Calculated properties

A Zn atom (neighbours O at 1.94, 1.97, 2.01 and 2.17 Å; H at 1.85 Å; nearest metal Zn at 2.91 Å; 1.85 Å from the defect) at an O vacancy with one H 2.6 Å away (charge -1; as H on metal; the missing O was bonded to 1 In, 1 Ga and 2 Zn; the metals nearest to the vacant site are Ga at 1.6 Å, In at 1.7 Å, Zn at 2.2 Å, Zn at 2.3 Å and Zn at 3.6 Å) in amorphous In-Ga-Zn oxide (In:Ga:Zn = 2:1:1) was studied in LAK on r²SCAN geometries (remark: such values missed their lab check; a learned potential made the glass; metals trap two of the electrons, and in HSE06 such forms are almost never as stable as charge +1), where its ⁶⁷Zn quadrupole coupling constant (C_Q) equals 20.7 MHz and its electric field gradient asymmetry parameter equals 0.79.

Within PBEsol on rescaled r²SCAN geometries, a free-standing 3.9 nm thick (100) film of PtAl (P213) (32 atomic layers, both faces Al/Pt-terminated and cut 0.92 Å above the next Al/Pt layer, 300 K, current along the more conductive in-plane <100> axis) (remark: not checked against measurements) is found to have a width-normalized ballistic conductance of 8.89 G₀/nm, a conductance per unit cross-section in the ballistic limit of 0.177 ×10¹⁵ S/m², a ratio of ballistic conductance per cross-sectional area to that of the bulk of 0.847 and a conductivity normalised by its bulk value at the same constant τ of 0.774.

Within G0W0@ωB97X-D3(BJ)//ωB97X-D3(BJ), gaseous Zr(CF3)(OMe)3 (name: trimethoxo(trifluoromethyl)zirconium) (remark: not checked against measurements) is found to have a vertical ionization energy from occupied level 7 (counted from the HOMO, degenerate levels as one) of 15.5 eV, a vertical ionization energy from occupied level 8 (counted from the HOMO, degenerate levels as one) of 15.5 eV, a vertical ionization energy from occupied level 9 (counted from the HOMO, degenerate levels as one) of 15.7 eV, a vertical ionization energy from occupied level 10 (counted from the HOMO, degenerate levels as one) of 15.9 eV, a vertical ionization energy from occupied level 11 (counted from the HOMO, degenerate levels as one) of 15.9 eV and a vertical ionization energy from occupied level 12 (counted from the HOMO, degenerate levels as one) of 17.6 eV.

Within ωB97M-V/SMD//B3LYP-D4, the aqueous cleavage of the Ge-Ge bond of Ge(OH)-Ge at a corner of a ten-atom cage cut from germanium and capped with H, as on a (111) face (a cluster model of germanium) by F⁻ (3 further explicit waters, etchant at 1 mol/L, direct path with no adduct) (remark: this method missed its lab check) is found to have a Gibbs free energy of the reactant complex relative to the separated reactants at 25 °C of 26.5 kJ mol⁻¹, a relative free energy of the post-cleavage intermediate carrying a new group on its center (25 °C, sum of isolated reactants set to zero) of 99.0 kJ mol⁻¹, a ΔG of TS2 vs. separated reactants (H transfer, 25 °C) of 141.9 kJ mol⁻¹ and a Gibbs free energy of the product complex relative to the separated reactants at 25 °C of 62.5 kJ mol⁻¹.

Within PBEsol + Kubo-Greenwood, Ta randomly substituted for Ti in N1 Ti1 (Fm-3m) (24% of Ti sites, equivalent to 12.0 per 100 total lattice sites, no thermal vibrations, isotropic average) (remark: spin-orbit coupling, which is left out, could raise it) is found to have a residual electrical resistivity of 3.5 micro-ohm cm and a specific residual resistivity of the defects ρ0/c of 0.29 μΩ cm per % of sites.

An O atom (bonded to 2 Ga and 1 Zn; 2.94 Å from the defect) at an O vacancy (charge +2; the missing O was bonded to 2 Ga and 2 Zn; nearest metals Ga at 2.2 Å, Zn at 2.4 Å, Ga at 2.4 Å, Zn at 2.7 Å and Zn at 2.8 Å) in amorphous gallium-zinc oxide (2:1 Ga:Zn) was studied in DFT-r2SCAN (remark: not checked against measurements; a learned potential made the glass; without the cell's charged background, about 0.2 eV higher per unit of positive charge; with the core hole its sign may differ), where its ΔEB(O 1s, initial state) with respect to the pristine-film O average equals -0.69 eV and its initial-state O 1s core-level binding energy shift relative to the same atom in the defect-free structure equals -0.03 eV.

an intermediate of the gas-phase ligand exchange Ta(CH3O)5 + AlCl3 → Ta(CH3O)4Cl + Al(CH3O)Cl2 (singlet, with both the old and the new bonds) was studied in PBE0-D3(BJ)//ωB97X-D3(BJ) (remark: not checked against measurements), where its enthalpy relative to the separated reactants at 298 K equals -206.5 kJ mol⁻¹.

a normal Ge–Ge bond carrying 2 additional F atoms close to the interface of Ge(001) with nitrided GeO2 (1.1 Å on the germanium side of interface no. 2) was studied in DFT-r2SCAN (remark: one site in one model; not checked against measurements), where its total energy gain from adding 2 free F atoms, charge state 0 throughout equals 7.44 eV, its dissociation energy into 2 free F atoms, Fermi level at the VBM of Ge equals 7.44 eV, its energy released on binding 2 free F atoms, EF at mid-gap of Ge equals 7.44 eV and its binding energy of 2 F atoms with respect to free atoms, positive for bound, Fermi level at the Ge conduction-band edge equals 7.44 eV.

Within ωB97M-V//ωB97X-D3(BJ), the gas-phase reaction CoCp(CO)2 + SiF(OSiH3)3 → CoF(CO)2 + Si(OSiH3)3(cyclo[CHCHCHCHCH]) (second reactant: a molecular model of a fluoride; surface modeled: silica) (remark: another of the model's groups binds in the highest saddle, which may lie too low) is found to have a triplet-path quantum tunneling correction factor (Eckart method, highest TS, T = 100 °C) of 1, a triplet-path quantum tunneling correction factor (Eckart method, highest TS, T = 200 °C) of 1, a triplet-path quantum tunneling correction factor (Eckart method, highest TS, T = 300 °C) of 1 and a triplet-path quantum tunneling correction factor (Eckart method, highest TS, T = 400 °C) of 1.

Within harmonic transition-state theory on optB88-vdW//rev-vdW-DF2, the dissociation of adsorbed N2O to adsorbed N2 and O on Ru(0001) with 2.5 preadsorbed acetylacetonate ligands per nm² (1.59 nm² cell, acac: acetylacetonate) (remark: the same calculation in rev-vdW-DF2 missed its lab check on clean surfaces' barriers) is found to have a decadic logarithm of the forward rate coefficient in s⁻¹ at 200 °C of 12.5, a decadic logarithm of the forward rate coefficient in s⁻¹ at 300 °C of 12.7, a decadic logarithm of the forward rate coefficient in s⁻¹ at 400 °C of 12.8, a common logarithm of the rate constant of the back reaction in s⁻¹ per site, at 300 °C and unit coverages of -11.8 and a log10 γ (reaction probability per gas-phase collision with the surface, no blocking by the layer, 300 °C) of 0.0.

Within r²SCAN with HSE06 band edges, a vanadium substitutional on Al in CuAu-ordered Ga0.5Al0.5As (P-4m2) (ordered phase of the alloy) (remark: this method missed its lab check) is found to have a highest stable charge state of 0.00 e and a minimum stable charge state of -1 e.

Within r²SCAN+rVV10, the etch step *Ga + *OH + HF(g) + NH3(g) → *Ga-F + H2O(g) + NH3(g) (HF turning OH into H2O, with NH3 as the proton's relay) on GaAs(110) terminated by one OH per top Ga and one H per top As (1.35 nm^2 surface supercell) (remark: the surface is metastable, as it has a lower form) is found to have an interatomic Ga-F distance in the activated complex (bond made by the reaction) of 2.77 Å, an interatomic N-H distance in the activated complex (bond made by the reaction) of 1.16 Å, an interatomic O-H distance in the activated complex (bond made by the reaction) of 1.74 Å, a F-H separation at the saddle point (bond broken in the reaction) of 1.29 Å, a N-H separation at the saddle point (bond broken in the reaction) of 1.04 Å and an O-Ga separation at the saddle point (bond broken in the reaction) of 1.84 Å.